Relaxed structures from a DFT study of these cases:
- bis(ethylcyclopentadienyl)ruthenium adsorbed on a full inhibitor layer of aniline (bound by aniline → C6H6N* + ½ H2; 3.0 per nm²) on bare Rh(111)
- the reaction Ru(EtCp)2 → C14H17Ru* + H* (by C-H scission; Ru(EtCp)2 = bis(ethylcyclopentadienyl)ruthenium) at a full inhibitor layer of aniline (bound by aniline → C6H6N* + ½ H2; 3.0 per nm²) on bare Rh(111)
- the reaction [C6H5N]H* + Ru(EtCp)2 → [C6H5N]Ru(EtCp)* + EtCpH (Ru(EtCp)2 = bis(ethylcyclopentadienyl)ruthenium) at a full inhibitor layer of aniline (bound by aniline → C6H6N* + ½ H2; 3.0 per nm²) on bare Rh(111)
- the reaction Ru(EtCp)2 → Ru(EtCp)* + EtCp* (Ru(EtCp)2 = bis(ethylcyclopentadienyl)ruthenium) at a full inhibitor layer of aniline (bound by aniline → C6H6N* + ½ H2; 3.0 per nm²) on bare Rh(111)
- bis(ethylcyclopentadienyl)ruthenium adsorbed on a full inhibitor layer of aniline (bound by aniline → C6H6N* + ½ H2; 3.0 per nm²), less one molecule per cell, on bare Rh(111)
- the reaction Ru(EtCp)2 → C14H17Ru* + H* (by C-H scission; Ru(EtCp)2 = bis(ethylcyclopentadienyl)ruthenium) at a full inhibitor layer of aniline (bound by aniline → C6H6N* + ½ H2; 3.0 per nm²), less one molecule per cell, on bare Rh(111)
- the reaction [C6H5N]H* + Ru(EtCp)2 → [C6H5N]Ru(EtCp)* + EtCpH (Ru(EtCp)2 = bis(ethylcyclopentadienyl)ruthenium) at a full inhibitor layer of aniline (bound by aniline → C6H6N* + ½ H2; 3.0 per nm²), less one molecule per cell, on bare Rh(111)

They can include metastable forms and reference structures, such as a clean host or a free molecule. Learned potentials proposed many of the starting structures, and made any amorphous part.

A slab (C32H36N3Rh64Ru, net moment 7 μB), relaxed in r2SCAN+rVV10 with the first 32 atoms held:
136
Lattice="10.7142 0 0 -5.3571 9.2788 0 0 0 30" pbc="T T F"
Rh 0 1.546 6
Rh 2.679 1.546 6
Rh 5.357 1.546 6
Rh 8.036 1.546 6
Rh -1.339 3.866 6
Rh 1.339 3.866 6
Rh 4.018 3.866 6
Rh 6.696 3.866 6
Rh -2.679 6.186 6
Rh 0 6.186 6
Rh 2.679 6.186 6
Rh 5.357 6.186 6
Rh -4.018 8.506 6
Rh -1.339 8.506 6
Rh 1.339 8.506 6
Rh 4.018 8.506 6
Rh 1.339 0.773 8.187
Rh 4.018 0.773 8.187
Rh 6.696 0.773 8.187
Rh 9.375 0.773 8.187
Rh 0 3.093 8.187
Rh 2.679 3.093 8.187
Rh 5.357 3.093 8.187
Rh 8.036 3.093 8.187
Rh -1.339 5.413 8.187
Rh 1.339 5.413 8.187
Rh 4.018 5.413 8.187
Rh 6.696 5.413 8.187
Rh -2.679 7.732 8.187
Rh 0 7.732 8.187
Rh 2.679 7.732 8.187
Rh 5.357 7.732 8.187
Rh 1.327 2.331 10.312
Rh 4.021 2.334 10.328
Rh 6.686 2.325 10.341
Rh 9.338 2.313 10.348
Rh 8.026 4.653 10.341
Rh 6.698 6.954 10.341
Rh -5.351 9.273 10.317
Rh -2.668 9.277 10.341
Rh 2.654 4.649 10.353
Rh 5.328 4.64 10.371
Rh -0.009 4.664 10.36
Rh -1.335 6.956 10.393
Rh 1.344 6.974 10.391
Rh 4.021 6.952 10.379
Rh -0.01 9.266 10.364
Rh 2.686 9.271 10.353
Rh -0.034 1.564 12.418
Rh 2.685 1.564 12.422
Rh 5.314 1.564 12.461
Rh -1.399 3.831 12.466
Rh 6.686 3.836 12.482
Rh 2.721 6.188 12.542
Rh 5.386 6.2 12.539
Rh 4.103 8.527 12.543
Rh -3.991 8.573 12.521
Rh 1.375 8.575 12.55
Rh 8.01 1.547 12.637
Rh 1.247 3.835 12.575
Rh -2.647 6.126 12.625
Rh 0.035 6.285 12.604
Rh -1.379 8.506 12.627
Rh 4.007 3.864 12.676
N 7.417 0.364 14.272
C 5.877 6.658 14.548
C 5.949 8.115 14.547
H 2.899 9.119 14.532
C 1.618 3.095 14.565
C 3.054 3.2 14.606
C 0.811 4.251 14.607
C 1.405 5.565 14.632
C 2.843 5.701 14.634
C 7.122 5.932 14.644
C -2.236 8.035 14.645
C -3.489 8.774 14.61
N 4.724 8.751 14.592
C 3.664 4.482 14.701
C -2.341 6.587 14.704
N 0.524 6.585 14.665
H 10.215 0.473 14.763
H 1.157 2.148 14.809
H 5.49 2.158 14.779
H 1.012 7.474 14.762
H 3.587 2.323 14.933
H -0.23 4.188 14.901
H 1.901 0.523 14.952
H 7.066 4.9 14.982
H -1.485 6.058 15.093
H 3.233 6.614 15.076
H 4.628 4.527 15.195
H 5.064 6.291 15.157
H -1.4 8.486 15.184
C 6.691 0.534 15.457
H 8.581 3.483 15.518
C 5.65 1.451 15.596
C 8.673 3.094 16.524
H 2.524 8.342 16.483
H 0.036 2.24 16.565
C 1.668 9.007 16.56
C 4.905 1.493 16.77
H 4.106 2.217 16.879
H 0.348 6.202 17.029
C -0.908 2.41 17.062
H 6.679 3.544 17.435
H 1.998 3.779 17.423
H 2.61 5.431 17.387
C 7.658 3.102 17.528
H -2.188 6.862 17.554
C 0.924 9.057 17.727
C 5.2 0.646 17.832
H 5.15 8.772 17.81
C 2.524 4.537 18.01
C -0.166 5.984 17.952
H 3.536 4.182 18.218
C -1.522 6.341 18.227
Ru -1.335 4.172 18.289
C 9.5 1.985 18.392
H 1.185 8.411 18.557
H 4.612 0.682 18.741
C 8.164 2.413 18.673
C 4.889 8.925 18.86
H 3.86 8.582 18.996
H 0.705 1.441 19.122
C 0.367 5.304 19.095
C -0.337 1.125 19.241
C 1.774 4.836 19.3
C -1.841 5.876 19.54
H 5.542 8.298 19.471
H 7.63 2.241 19.596
H 1.761 3.95 19.942
H 2.321 5.606 19.861
H -2.794 5.978 20.037
C -0.678 5.237 20.07
H -0.59 1.266 20.295
H -0.596 4.773 21.043

A slab (C32H36N3Rh64Ru, net moment 7 μB), relaxed in r2SCAN+rVV10 with the first 32 atoms held:
136
Lattice="10.7142 0 0 -5.3571 9.2788 0 0 0 30" pbc="T T F"
Rh 0 1.546 6
Rh 2.679 1.546 6
Rh 5.357 1.546 6
Rh 8.036 1.546 6
Rh -1.339 3.866 6
Rh 1.339 3.866 6
Rh 4.018 3.866 6
Rh 6.696 3.866 6
Rh -2.679 6.186 6
Rh 0 6.186 6
Rh 2.679 6.186 6
Rh 5.357 6.186 6
Rh -4.018 8.506 6
Rh -1.339 8.506 6
Rh 1.339 8.506 6
Rh 4.018 8.506 6
Rh 1.339 0.773 8.187
Rh 4.018 0.773 8.187
Rh 6.696 0.773 8.187
Rh 9.375 0.773 8.187
Rh 0 3.093 8.187
Rh 2.679 3.093 8.187
Rh 5.357 3.093 8.187
Rh 8.036 3.093 8.187
Rh -1.339 5.413 8.187
Rh 1.339 5.413 8.187
Rh 4.018 5.413 8.187
Rh 6.696 5.413 8.187
Rh -2.679 7.732 8.187
Rh 0 7.732 8.187
Rh 2.679 7.732 8.187
Rh 5.357 7.732 8.187
Rh 1.327 2.332 10.314
Rh 4.019 2.334 10.328
Rh 6.686 2.323 10.34
Rh 9.339 2.314 10.347
Rh -2.688 4.654 10.341
Rh 6.698 6.953 10.341
Rh -5.354 9.272 10.316
Rh -2.67 9.277 10.341
Rh 2.654 4.649 10.356
Rh 5.327 4.639 10.37
Rh -0.008 4.664 10.363
Rh -1.335 6.957 10.392
Rh 1.344 6.975 10.391
Rh 4.02 6.951 10.379
Rh -0.012 9.269 10.364
Rh 2.684 9.27 10.351
Rh -0.037 1.562 12.418
Rh 2.683 1.564 12.428
Rh 5.312 1.566 12.459
Rh -1.399 3.831 12.466
Rh 6.687 3.84 12.476
Rh 2.719 6.187 12.541
Rh 5.387 6.195 12.542
Rh 4.096 8.524 12.544
Rh -3.997 8.569 12.511
Rh 8.015 1.542 12.629
Rh 1.245 3.83 12.589
Rh -2.645 6.126 12.63
Rh 0.034 6.281 12.598
Rh -1.38 8.51 12.629
Rh 1.366 8.584 12.555
Rh 4.006 3.86 12.672
N 7.407 0.404 14.27
C 5.888 6.646 14.55
C 5.942 8.104 14.533
C 1.634 3.086 14.59
C 3.072 3.192 14.624
C 0.824 4.243 14.623
C 1.413 5.559 14.631
C 2.849 5.699 14.632
C -2.24 8.063 14.64
N 4.709 8.728 14.586
C -3.505 8.783 14.589
H 2.851 9.111 14.551
C 3.673 4.482 14.694
C 7.145 5.938 14.653
C -2.33 6.614 14.711
N 0.526 6.575 14.657
H 1.006 7.47 14.742
H 10.198 0.45 14.758
H 5.885 2.566 14.794
H 1.865 0.531 14.932
H 1.17 2.147 14.859
H -0.219 4.175 14.917
H 3.624 2.329 14.975
H 7.114 4.905 14.996
H -1.463 6.099 15.093
H 3.244 6.61 15.075
H 4.641 4.541 15.177
H 5.083 6.281 15.17
H -1.418 8.528 15.19
C 6.702 0.7 15.448
C 5.917 1.842 15.611
H -0.656 2.331 16.216
H 2.121 8.231 16.439
C 1.467 9.093 16.534
C 5.243 2.064 16.809
H 4.655 2.966 16.935
H 0.221 5.929 16.908
H 1.815 1.525 17.113
H 2.521 4.358 17.099
H -4.75 8.532 17.172
C -0.864 2.226 17.272
H 7.757 3.005 17.425
H 3.282 6.71 17.639
C 6.135 0.028 17.714
H -3.048 8.443 17.658
H 4.61 5.553 17.777
C 5.332 1.156 17.857
C 8.627 2.588 17.91
C -4.026 8.85 17.926
C 1.382 1.099 18.025
C 0.218 5.667 17.957
C 2.639 4.689 18.135
C 3.643 5.844 18.198
C 0.03 1.692 18.257
H 0.878 8.594 18.526
H -1.81 6.35 18.615
H 3.03 3.832 18.693
C 1.297 5.056 18.681
H 4.801 1.338 18.784
H 2.053 1.389 18.84
Ru -0.456 3.758 18.776
C -0.859 5.904 18.864
H -4.333 8.414 18.88
H 3.808 6.164 19.229
C 8.746 2.271 19.296
C -0.667 1.721 19.51
H 7.986 2.422 20.047
C 0.872 4.929 20.043
C -0.456 5.446 20.156
H -0.269 1.38 20.455
H 1.46 4.507 20.845
H -1.049 5.482 21.058

A slab (C32H36N3Rh64Ru, net moment 6.9 μB), relaxed in r2SCAN+rVV10 with the first 32 atoms held:
136
Lattice="10.7142 0 0 -5.3571 9.2788 0 0 0 30" pbc="T T F"
Rh 0 1.546 6
Rh 2.679 1.546 6
Rh 5.357 1.546 6
Rh 8.036 1.546 6
Rh -1.339 3.866 6
Rh 1.339 3.866 6
Rh 4.018 3.866 6
Rh 6.696 3.866 6
Rh -2.679 6.186 6
Rh 0 6.186 6
Rh 2.679 6.186 6
Rh 5.357 6.186 6
Rh -4.018 8.506 6
Rh -1.339 8.506 6
Rh 1.339 8.506 6
Rh 4.018 8.506 6
Rh 1.339 0.773 8.187
Rh 4.018 0.773 8.187
Rh 6.696 0.773 8.187
Rh 9.375 0.773 8.187
Rh 0 3.093 8.187
Rh 2.679 3.093 8.187
Rh 5.357 3.093 8.187
Rh 8.036 3.093 8.187
Rh -1.339 5.413 8.187
Rh 1.339 5.413 8.187
Rh 4.018 5.413 8.187
Rh 6.696 5.413 8.187
Rh -2.679 7.732 8.187
Rh 0 7.732 8.187
Rh 2.679 7.732 8.187
Rh 5.357 7.732 8.187
Rh -0.002 0.004 10.316
Rh 2.685 0.004 10.336
Rh 1.346 2.326 10.321
Rh 9.36 2.334 10.32
Rh 2.67 4.624 10.345
Rh -4.018 6.959 10.334
Rh 1.347 6.952 10.343
Rh 4.04 2.306 10.377
Rh 6.67 2.31 10.376
Rh 5.338 4.625 10.367
Rh -2.684 4.655 10.354
Rh -0.009 4.658 10.382
Rh -1.338 6.958 10.382
Rh 4.029 6.952 10.361
Rh -0.014 9.27 10.36
Rh 2.689 9.275 10.352
Rh -0.051 1.574 12.427
Rh 2.679 1.559 12.443
Rh 1.365 8.523 12.436
Rh 8.048 1.554 12.503
Rh 6.688 3.848 12.471
Rh -1.387 3.852 12.514
Rh 2.709 6.175 12.488
Rh 5.391 6.187 12.516
Rh -4.053 8.586 12.506
Rh 1.254 3.835 12.601
Rh -2.656 6.147 12.628
Rh 0.037 6.272 12.598
Rh -1.411 8.507 12.57
Rh 4.007 8.537 12.589
Rh 5.388 1.553 12.713
Rh 4.008 3.852 12.667
H 3.373 6.725 14.389
C 5.943 6.624 14.495
C 5.885 8.075 14.497
H 0.234 9.168 14.475
N 5.648 0.89 14.644
C 1.665 3.152 14.619
C 0.889 4.333 14.626
C -3.463 6.027 14.629
N 0.677 6.691 14.643
C -2.326 8.241 14.59
C -3.64 8.863 14.571
C 3.102 3.219 14.652
C 3.742 4.485 14.672
C 1.516 5.633 14.657
C 2.948 5.723 14.696
C -2.285 6.8 14.678
H 1.249 7.539 14.724
N 4.585 8.559 14.656
H 9.957 0.27 14.885
H 1.637 0.597 14.942
H 1.154 2.251 14.922
H 7.303 3.311 14.91
H -0.155 4.283 14.919
H 3.648 2.355 15.005
H 7.281 5.026 15.014
H -1.373 6.358 15.048
H 8.271 0.957 15.089
H 4.731 4.495 15.102
H 5.206 6.103 15.143
H -1.575 8.785 15.145
C 8.774 1.818 15.511
C 8.217 3.124 15.454
C 5.487 1.067 15.997
H 5.633 3.213 16.062
Ru 3.978 7.187 16.192
C -0.89 1.85 16.441
C -1.828 3.931 16.387
H -0.006 8.219 16.38
C 5.474 2.32 16.644
H -2.029 4.967 16.614
H -0.255 1.024 16.733
C -0.038 9.206 16.83
C -0.818 3.151 16.988
H -3.483 7.621 17.151
H 1.135 3.868 17.438
H 1.492 6.689 17.475
H 6.293 5.296 17.638
C 2.52 6.928 17.704
H 2.534 9.179 17.671
C 3.071 8.251 17.794
H 3.475 4.903 17.9
C 3.567 5.98 17.931
C 5.294 2.421 18.013
C 0.204 3.62 17.973
H -0.435 5.684 18.137
C 4.784 6.716 18.121
C -3.437 7.152 18.137
C 4.467 8.114 18.076
C 5.135 0.041 18.196
H -2.468 6.662 18.229
H 5.167 8.919 18.224
C 6.152 6.141 18.321
H 5.308 3.401 18.475
H 0.469 2.795 18.644
C 5.116 1.291 18.808
C -0.229 4.831 18.79
H -0.34 8.419 18.79
H -3.479 7.943 18.889
H -1.143 4.618 19.349
H 6.2 5.715 19.331
H 0.546 5.135 19.496
H 4.98 1.384 19.878

A slab (C32H36N3Rh64Ru, net moment 6.3 μB), relaxed in r2SCAN+rVV10 with the first 32 atoms held:
136
Lattice="10.7142 0 0 -5.3571 9.2788 0 0 0 30" pbc="T T F"
Rh 0 1.546 6
Rh 2.679 1.546 6
Rh 5.357 1.546 6
Rh 8.036 1.546 6
Rh -1.339 3.866 6
Rh 1.339 3.866 6
Rh 4.018 3.866 6
Rh 6.696 3.866 6
Rh -2.679 6.186 6
Rh 0 6.186 6
Rh 2.679 6.186 6
Rh 5.357 6.186 6
Rh -4.018 8.506 6
Rh -1.339 8.506 6
Rh 1.339 8.506 6
Rh 4.018 8.506 6
Rh 1.339 0.773 8.187
Rh 4.018 0.773 8.187
Rh 6.696 0.773 8.187
Rh 9.375 0.773 8.187
Rh 0 3.093 8.187
Rh 2.679 3.093 8.187
Rh 5.357 3.093 8.187
Rh 8.036 3.093 8.187
Rh -1.339 5.413 8.187
Rh 1.339 5.413 8.187
Rh 4.018 5.413 8.187
Rh 6.696 5.413 8.187
Rh -2.679 7.732 8.187
Rh 0 7.732 8.187
Rh 2.679 7.732 8.187
Rh 5.357 7.732 8.187
Rh 1.354 2.33 10.307
Rh 6.675 2.328 10.329
Rh 9.366 2.329 10.293
Rh -2.688 4.655 10.331
Rh 6.691 6.957 10.344
Rh -5.352 9.27 10.323
Rh -2.671 9.277 10.34
Rh 4.03 2.323 10.369
Rh 2.671 4.649 10.364
Rh 5.33 4.641 10.37
Rh 0.015 4.667 10.357
Rh -1.335 6.945 10.386
Rh 1.348 6.976 10.401
Rh 4.019 6.962 10.394
Rh -0.019 9.265 10.36
Rh 2.685 9.262 10.359
Rh 2.679 1.549 12.436
Rh -0.035 1.572 12.397
Rh 8.061 1.595 12.44
Rh -1.37 3.852 12.446
Rh 6.695 3.84 12.47
Rh 5.365 6.216 12.542
Rh -4.036 8.568 12.544
Rh 5.366 1.53 12.553
Rh 1.271 3.812 12.593
Rh -2.669 6.11 12.607
Rh 0.035 6.248 12.612
Rh 2.715 6.189 12.558
Rh -1.433 8.457 12.579
Rh 1.327 8.566 12.575
Rh 4.019 8.55 12.619
Rh 4.026 3.844 12.699
N 6.004 0.428 14.264
H 8.54 1.124 14.34
H -0.319 0.585 14.541
C 5.85 6.699 14.541
H 5.119 0.051 14.586
C 1.73 3.055 14.599
C 0.878 4.185 14.625
C 7.064 5.915 14.624
C -2.206 7.967 14.611
C 5.996 8.145 14.558
C -3.429 8.756 14.611
C 3.166 3.211 14.662
C 3.715 4.519 14.724
C 1.417 5.52 14.662
C 2.849 5.701 14.651
C -2.372 6.518 14.673
N 0.52 6.524 14.697
N 4.804 8.88 14.741
H 1.018 7.412 14.786
H 1.292 2.104 14.869
H -0.171 4.073 14.88
H 2.004 0.492 14.983
H 3.759 2.38 15.022
H 6.977 4.88 14.953
H -1.531 5.962 15.057
H 5.013 6.37 15.132
H 3.196 6.631 15.101
H 4.692 4.601 15.181
C 6.619 1.102 15.312
C 8.006 1.375 15.269
H -1.408 8.329 15.262
H -1.07 2.501 16.132
C 8.606 2.201 16.241
C 5.881 1.595 16.397
H 4.827 1.349 16.484
Ru 3.689 8.985 16.5
H -0.486 4.888 16.827
H 5.078 5.531 17.135
C 7.818 2.787 17.241
H 6.384 6.711 17.158
C 6.472 2.454 17.322
H -0.542 7.924 17.274
H 2.499 6.516 17.472
H -1.994 7.035 17.61
C 5.503 6.362 17.705
C -0.029 5.08 17.786
C 3.071 7.381 17.787
C 4.507 7.467 17.83
H 8.275 3.467 17.95
H 5.86 2.872 18.114
C -1.085 7.421 18.092
H 1.222 3.307 18.164
C 2.509 8.599 18.287
C 4.815 8.793 18.278
H 1.458 8.822 18.376
H -4.905 9.194 18.415
C 0.849 4.274 18.474
C 8.941 0.191 18.584
C -0.258 6.277 18.565
H -2.062 9.249 18.733
H 8.857 1.205 18.942
H 6.694 5.093 19.004
C 5.928 5.866 19.09
C -1.454 8.445 19.157
H 5.076 5.457 19.635
H -0.566 8.902 19.599
C 1.18 4.948 19.706
C 0.493 6.166 19.747
H 6.345 6.683 19.682
H -2.018 7.981 19.969
H 1.843 4.568 20.471
H 0.544 6.895 20.542

A slab (C18H18N3Rh64, net moment 7 μB), relaxed in r2SCAN+rVV10 with the first 32 atoms held:
103
Lattice="10.7142 0 0 -5.3571 9.2788 0 0 0 27.5" pbc="T T F"
Rh 0 1.546 6
Rh 2.679 1.546 6
Rh 5.357 1.546 6
Rh 8.036 1.546 6
Rh -1.339 3.866 6
Rh 1.339 3.866 6
Rh 4.018 3.866 6
Rh 6.696 3.866 6
Rh -2.679 6.186 6
Rh 0 6.186 6
Rh 2.679 6.186 6
Rh 5.357 6.186 6
Rh -4.018 8.506 6
Rh -1.339 8.506 6
Rh 1.339 8.506 6
Rh 4.018 8.506 6
Rh 1.339 0.773 8.187
Rh 4.018 0.773 8.187
Rh 6.696 0.773 8.187
Rh 9.375 0.773 8.187
Rh 0 3.093 8.187
Rh 2.679 3.093 8.187
Rh 5.357 3.093 8.187
Rh 8.036 3.093 8.187
Rh -1.339 5.413 8.187
Rh 1.339 5.413 8.187
Rh 4.018 5.413 8.187
Rh 6.696 5.413 8.187
Rh -2.679 7.732 8.187
Rh 0 7.732 8.187
Rh 2.679 7.732 8.187
Rh 5.357 7.732 8.187
Rh -1.345 2.328 10.3
Rh 1.354 2.331 10.312
Rh 6.676 2.327 10.332
Rh -2.685 4.656 10.33
Rh 6.692 6.954 10.341
Rh -2.674 9.277 10.339
Rh 5.354 9.266 10.326
Rh 4.031 2.323 10.365
Rh 2.671 4.649 10.365
Rh 5.33 4.638 10.37
Rh 0.016 4.67 10.358
Rh -1.332 6.95 10.385
Rh 1.353 6.98 10.401
Rh 4.02 6.957 10.388
Rh -0.015 9.266 10.36
Rh 2.69 9.267 10.36
Rh -0.034 1.567 12.407
Rh 2.682 1.552 12.435
Rh -1.367 3.858 12.446
Rh 5.363 1.525 12.547
Rh 8.066 1.597 12.455
Rh 6.697 3.845 12.468
Rh 5.373 6.197 12.537
Rh -4.025 8.571 12.521
Rh 1.268 3.819 12.602
Rh -2.656 6.118 12.61
Rh 2.721 6.185 12.557
Rh 0.041 6.259 12.617
Rh -1.431 8.466 12.589
Rh 4.039 8.55 12.633
Rh 1.348 8.572 12.568
Rh 4.025 3.84 12.702
N 6.024 0.48 14.244
H 8.521 1.474 14.467
C 5.873 6.625 14.541
C 5.92 8.082 14.547
H 5.192 0 14.572
C 1.699 3.068 14.603
C 0.874 4.218 14.634
C 7.123 5.903 14.621
C -2.262 8.023 14.628
N 4.682 8.69 14.626
C -3.525 8.753 14.6
C 3.139 3.193 14.663
C 3.714 4.489 14.736
C 1.445 5.543 14.666
C 2.879 5.694 14.662
C -2.347 6.57 14.68
N 0.563 6.563 14.698
H 1.08 7.441 14.775
H 10.159 0.398 14.861
H 1.237 2.126 14.867
H -0.175 4.137 14.902
H 1.856 0.497 14.955
H 3.716 2.351 15.025
H 7.083 4.866 14.952
H -1.479 6.058 15.063
H 3.256 6.625 15.08
H 4.687 4.542 15.207
H 5.073 6.256 15.16
C 6.549 1.226 15.308
C 7.835 1.771 15.27
H -1.489 8.437 15.279
H -1.427 3.022 16.223
C 8.285 2.611 16.278
C 5.758 1.484 16.439
H 4.774 1.032 16.515
C 6.211 2.323 17.446
C 7.471 2.909 17.365
H 7.822 3.568 18.149
H 5.574 2.521 18.3

A slab (C32H36N3Rh64Ru, net moment 8.3 μB), relaxed in r2SCAN+rVV10 with the first 32 atoms held:
136
Lattice="10.7142 0 0 -5.3571 9.2788 0 0 0 30" pbc="T T F"
Rh 0 1.546 6
Rh 2.679 1.546 6
Rh 5.357 1.546 6
Rh 8.036 1.546 6
Rh -1.339 3.866 6
Rh 1.339 3.866 6
Rh 4.018 3.866 6
Rh 6.696 3.866 6
Rh -2.679 6.186 6
Rh 0 6.186 6
Rh 2.679 6.186 6
Rh 5.357 6.186 6
Rh -4.018 8.506 6
Rh -1.339 8.506 6
Rh 1.339 8.506 6
Rh 4.018 8.506 6
Rh 1.339 0.773 8.187
Rh 4.018 0.773 8.187
Rh 6.696 0.773 8.187
Rh 9.375 0.773 8.187
Rh 0 3.093 8.187
Rh 2.679 3.093 8.187
Rh 5.357 3.093 8.187
Rh 8.036 3.093 8.187
Rh -1.339 5.413 8.187
Rh 1.339 5.413 8.187
Rh 4.018 5.413 8.187
Rh 6.696 5.413 8.187
Rh -2.679 7.732 8.187
Rh 0 7.732 8.187
Rh 2.679 7.732 8.187
Rh 5.357 7.732 8.187
Rh 2.685 0.002 10.344
Rh 1.324 2.325 10.323
Rh 4.026 2.328 10.342
Rh 9.344 2.307 10.322
Rh 8.023 4.639 10.336
Rh 6.684 6.953 10.329
Rh 5.35 9.273 10.328
Rh 8.046 0.018 10.387
Rh 6.706 2.319 10.351
Rh 2.657 4.643 10.358
Rh 5.333 4.624 10.377
Rh -0.006 4.655 10.356
Rh -1.333 6.953 10.378
Rh 1.352 6.984 10.397
Rh 4.011 6.951 10.38
Rh 0.009 9.275 10.387
Rh -0.087 1.544 12.427
Rh 2.69 1.546 12.441
Rh 5.361 1.568 12.485
Rh -1.386 3.799 12.45
Rh 6.659 3.823 12.49
Rh -2.658 6.141 12.51
Rh 2.706 6.181 12.543
Rh 5.352 6.198 12.525
Rh -4 8.563 12.518
Rh 1.251 3.798 12.569
Rh 0.031 6.257 12.562
Rh -1.363 8.501 12.575
Rh 4.073 8.538 12.564
Rh 1.394 8.619 12.594
Rh 4.003 3.837 12.707
H 8.192 3.488 13.734
Rh 7.915 1.824 13.763
C 5.892 8.052 14.546
C 1.693 2.961 14.568
C 0.806 4.062 14.614
C 1.319 5.403 14.611
C 2.748 5.638 14.625
C 6.926 5.792 14.59
C -2.496 6.364 14.59
N 0.391 6.383 14.621
C 5.753 6.606 14.553
C -2.329 7.798 14.571
C -3.51 8.636 14.607
N 4.69 8.714 14.607
N 1.904 9.239 14.552
C 3.119 3.158 14.662
C 3.636 4.476 14.729
H 0.847 7.279 14.744
H 10.19 0.431 14.775
H 1.285 1.989 14.808
H 2.8 8.784 14.757
H 4.885 1.016 14.911
H -0.231 3.927 14.912
H 6.837 4.76 14.919
H -1.668 5.77 14.942
H 1.972 0.364 14.985
H -1.422 8.17 15.034
H 3.714 2.356 15.069
H 4.903 6.295 15.133
H 3.066 6.568 15.09
H 4.589 4.578 15.23
C 8.18 2.353 15.721
C 1.118 9.152 15.71
C 5.229 0.49 15.799
H -0.384 1.812 16.121
C 9.325 1.958 16.493
H 6.111 2.807 16.45
C 7.119 2.497 16.681
H -0.353 6.094 16.74
H 2.567 7.979 16.781
C 1.586 8.44 16.826
C 4.474 0.422 16.961
H 3.509 0.919 17.009
H -2.986 6.57 16.978
H 1.365 3.454 17.289
H 1.871 5.141 17.259
Ru -2.063 3.789 17.527
C -0.984 5.729 17.536
C -2.385 5.981 17.652
H 4.964 8.589 17.743
C 8.948 1.688 17.851
C 1.758 4.266 17.904
C 7.56 2.023 17.962
C 0.827 8.365 17.983
C -0.41 8.996 18.062
H 2.751 3.985 18.262
C -0.571 4.949 18.661
H 0.129 1.555 18.788
C -2.859 5.343 18.831
H 1.202 7.804 18.832
C 4.632 8.857 18.75
C 9.853 1.098 18.886
H 6.96 1.942 18.857
H 3.676 8.362 18.928
H -1.006 8.924 18.964
C 0.817 4.557 19.062
H 6.836 5.342 19.19
C -1.742 4.701 19.449
H 5.358 8.463 19.465
H 0.754 3.686 19.722
H 1.239 5.363 19.677
H 9.489 1.353 19.886
H -1.765 4.124 20.364
